First-principles data

r²SCAN+rVV10 gives the (013) surface of NaCdBi [Pnma] a surface energy γ of 0.46 J m-2.

r²SCAN+rVV10 predicts that a (001) slab of tetragonal Co2Zn3 intermetallic [I4/mmm] has a surface energy γ of 1.26 J m-2.

DFT (r2SCAN) gives an orthorhombic AgCu2AsS4(120) slab [Pmn21] a surface energy γ of 0.33 J m-2.

DFT (r2SCAN) gives the (-111) surface of Tm4B3C4 [P-1] a surface energy γ of 1.31 J m-2.

r²SCAN+rVV10 gives a (001) slab of orthorhombic zinc tin antimonide (ZnSnSb2) [Pmma] a surface energy γ of 0.55 J m-2.

DFT (r2SCAN) gives a (311) slab of cubic ScZrFe4 intermetallic [F-43m] a surface energy γ of 2.26 J m-2.

DFT (r2SCAN) predicts that a (110) slab of orthorhombic nickel iron oxide (NiFe2O4) [Imma] (remark: may be polar) has a surface energy γ of 1.47 J m-2.

DFT (r2SCAN) predicts that a (118) slab of tetragonal MgAu intermetallic [I41/amd] has a surface energy γ of 0.86 J m-2.

DFT (r2SCAN) predicts that a (11-21) slab of hexagonal niobium manganese silicide (Nb2Mn3Si) [P63/mmc] has a surface energy γ of 2.32 J m-2.

r²SCAN+rVV10 gives a (010) slab of monoclinic potassium titanium telluride (K5Ti6Te12) [Pm] a surface energy γ of 0.39 J m-2.

DFT (r2SCAN) gives the (110) surface of Ga3VO7 [C2] a surface energy γ of 0.97 J m-2.

DFT (r2SCAN) gives a (111) slab of orthorhombic Nb4Mo2AlBi intermetallic [Pmmm] a surface energy γ of 2.11 J m-2.

DFT (r2SCAN) predicts that a (111) slab of cubic zinc nickel chromium telluride (ZnNiCr4Te8) [F-43m] has a surface energy γ of 0.55 J m-2.

DFT (r2SCAN) predicts that a triclinic AgHg2Si2F13(012) slab [P-1] (remark: perhaps lowered by a distortion) has a surface energy γ of 0.17 J m-2.

r²SCAN+rVV10 predicts that a (011) slab of orthorhombic thallium cadmium telluride (Tl2Cd3Te4) [Ibam] has a surface energy γ of 0.35 J m-2.

DFT (r2SCAN) predicts that the (210) surface of Fe3Al [Pm-3n] has a surface energy γ of 2.15 J m-2.

r²SCAN+rVV10 predicts that a rhombohedral S(41-50) slab [R-3] has a surface energy γ of 0.19 J m-2.

DFT (r2SCAN) gives the (111) surface of Ni3Cu [Pm-3m] a surface energy γ of 1.98 J m-2.

DFT (r2SCAN) predicts that a (211) slab of tetragonal vanadium iron beryllium silicide (V2Fe4BeSi) [P4/mmm] (spin-restricted) has a surface energy γ of 3.80 J m-2.

DFT (r2SCAN) predicts that an orthorhombic CaNbO3(011) slab has a surface energy γ of 1.37 J m-2.

DFT (r2SCAN) gives a (110) slab of orthorhombic yttrium rhenium nitride (YReN3) [Pnma] a surface energy γ of 1.30 J m-2.

DFT (r2SCAN) predicts that a (21-30) slab of hexagonal barium rhenium oxide (BaReO3) [P63/mmc] has a surface energy γ of 1.30 J m-2.

DFT (r2SCAN) gives a (011) slab of orthorhombic titanium manganese nitride (Ti4MnN2) [Cmcm] a surface energy γ of 2.20 J m-2.

DFT (r2SCAN) gives the (11-2) surface of Fe5Ta3O15 [C2/c] (remark: perhaps lowered by a distortion) a surface energy γ of 0.96 J m-2.

r²SCAN+rVV10 gives a (111) slab of cubic V2FeCo intermetallic [Fm-3m] a surface energy γ of 3.18 J m-2.

DFT (r2SCAN) predicts that the (11-21) surface of CsAg(NO3)F [P-6m2] has a surface energy γ of 0.19 J m-2.

DFT (r2SCAN) gives the (210) surface of Li3NbTe4 [P-43m] a surface energy γ of 0.25 J m-2.

DFT (r2SCAN) gives the (105) surface of YFe2Ge2 [I4/mmm] a surface energy γ of 1.45 J m-2.

DFT (r2SCAN) predicts that a (10-10) slab of hexagonal manganese gallium carbide (Mn2GaC) [P63/mmc] has a surface energy γ of 1.44 J m-2.

DFT (r2SCAN) gives a monoclinic LuSbO4(11-1) slab [P2/c] a surface energy γ of 1.10 J m-2.

DFT (r2SCAN) gives a (001) slab of tetragonal silver gold selenide (AgAuSe2) [P42/mmc] a surface energy γ of 0.34 J m-2.

DFT (r2SCAN) gives the (010) surface of Sc2Mn3Fe [Cmcm] a surface energy γ of 1.65 J m-2.